First-principles data

compound; case; functional; remark; O 1s XPS binding energy referred to the vacuum level of the surface before adsorption and calibrated to a single measured peak [eV]; EB(O 1s) − EB(substrate O 1s) [eV]; initial-state O 1s chemical shift referenced to the substrate signal [eV]; ΔBE_final(O 1s) vs. substrate peak [eV]
a-SiO2 (4.1 OH/nm²); "O atom (in C4H10OSi; bonded to C and Si; accepting an H bond from O) of the adsorbed product of the step O-H* + O-Si(nPr)(OMe)2* → (O)2Si(nPr)(OMe)* + MeOH (earlier: Si(nPr)(OMe)3 binds at O-H and loses OMe as MeOH), 0.69 nm⁻² coverage"; r2SCAN ΔSCF on r2SCAN+rVV10 geometries; "its lab check passed, but had no case like this; one small patch, and a learned potential made the glass; the surface is metastable, as it has a lower form; the product may have lower forms"; 538.47; 0.27; 0.18; 0.09